| crystal | symmetry | functional | compression modulus [GPa] |
|---|---|---|---|
| NiIr3 | Imm2, no. 44 | r²SCAN | 323 |
| cubic antiperovskite Ba3AsN | - | r2SCAN+rVV10 | 44 |
| Ag2NiFeF7 | Imma | r2SCAN+U | 85 |
| NbFe2Pt9 | P4/mmm, no. 123 | r²SCAN | 253 |
| Ti3NiRh2 | P4/mmm, no. 123 | r²SCAN | 195 |
| orthorhombic Nd2NiO4 | Cmce, no. 64 | r2SCAN+U | 154 |
| La6BiSe5 | C2/m, no. 12 | r2SCAN+rVV10 | 71 |
| Ti6AlAs2 | P-62m | r²SCAN | 134 |
| BaAl2Si2 | I4/mmm, no. 139 | r²SCAN | 49 |
| Zr6NiAu2 | P-62m | r²SCAN | 122 |
| Mg4MnS5 | C2/m | r²SCAN | 81 |
| Y3Ni19B10 | C2/m, no. 12 | r²SCAN | 218 |